Computed values

Compound, Symmetry, Case, Method, Remark, Result
ScInAl2O6, P-3m1, -, MACE-MPA-0 (machine-learned potential), -, V/N 11 Å^3/atom
CsAuZnSe2, Cmme, +2.25% shear strain between [001] and [100], DFT-r2SCAN, -, frequency of the lowest Γ-point optical mode (negative values denote imaginary frequencies) 40.84 cm^-1; ε_∞ (isotropic average) 5.323; directionally averaged long-wavelength refractive index 2.307
ScTe2, P-1, -, DFT-HSE06, -, V/N 31 Å^3/atom
V3WC4, Amm2, -, PET-OMAD-S (machine-learned potential), -, V/N 12 Å^3/atom
ZrSn2S4Se2, P3m1, -, rVV10, -, m_h* (harmonic average over directions) 0.340 m_e; modulus of rigidity (Hill average) 20.77 GPa; isotropic Young's modulus in the Voigt–Reuss–Hill (VRH) scheme 52.35 GPa; second-order elastic constant C11 111.9 GPa; second-order elastic constant C12 30.33 GPa
Al3B3P4As2, P3m1, -, DFT-r2SCAN, -, formation energy from the elements -0.3 eV/atom
SnCaSe2, P4/mmm, -, DFT-PBEsol, -, frequency of the lowest Γ-point optical mode (negative values denote imaginary frequencies) 54.59 cm^-1
Sn3ScC3N, Pm, -, DFT-PBEsol, -, calculated E_g^dir 1.479 eV
CuNb2, P21/m, -, DFT-PBEsol, without LO-TO splitting, top zone-centre optical mode 235 cm^-1
RhAlH6, R-3m, -, DFT-PBEsol, -, V/N 7 Å^3/atom
Zn3SSeTe, Cm, -, DFT-r2SCAN, without LO-TO splitting, top zone-centre optical mode 300 cm^-1
Zn2Cd2SeTe3, R3m, -, DFT (LDA), -, conduction-band effective mass 0.06 m_e
AgPd2Sr2, Immm, -, DFT-HSE06, -, calculated E_gap 0.0 eV
SnCu2Ca, R-3m, -, PET-MAD-S 1.6 (machine-learned potential), -, second-order elastic constant C44 16.99 GPa; ν (Hill average) 0.276; longitudinal sound speed in the polycrystalline material 4.050 km/s; v_t (polycrystal) 2.254 km/s; θ_D from the mean sound velocity 271.2 K
IrTiP, P-62m, -, DFT-PBEsol, -, frequency of the lowest Γ-point optical mode (negative values denote imaginary frequencies) 69.01 cm^-1
AgLi2NaI4, I-42m, -, MACE-MPA-0 (machine-learned potential), -, bulk modulus B 15 GPa